First-principles data

At the r2SCAN+D3(BJ) level, O substituting for F (site 1 of 5) in NaHf2VF11 (C2/m) (1 in 22) shows a total spin magnetic moment of the cell of 5 μB and a largest on-site spin moment of 2.050 μB.

At the DFT (r2SCAN) level, monoclinic Ga3BNAs3(010) (Cm) (9.1 Å thin film) shows a γ_surf of 0.28 J m⁻².